Calculated properties

compound  case  method  remark  log10 of the forward turnover frequency in s⁻¹ at 400 °C, neglecting the reverse reaction
bare W(110)  reaction Si2Cl6 → Si(SiCl3)Cl2* + Cl* at a full inhibitor layer of butanethiol (bound by BuSH → C4H9* + S* + ½ H2; 2.7 per nm²), less one molecule per cell,, 1.48 nm² cell, gas at 10 Pa  transition-state theory on r2SCAN+rVV10  not checked against measurements; with estimated vibrations  4.1